* Mo2Ru3Ag2Rh (Amm2, no. 38): DFT-PBEsol formation energy per atom 0.2 eV atom⁻¹
* Rh2CuAl (Fm-3m, no. 225): hybrid DFT (HSE06) formation energy per atom -0.7 eV atom⁻¹